With SG4, we obtain for Pt8Te3Se5 (space group Cm) (remark: doubtful: it includes the strain energy of another functional's geometry) an alloy formation enthalpy from the R-3m parent compounds PtTe and PtSe of -1.362 meV/atom.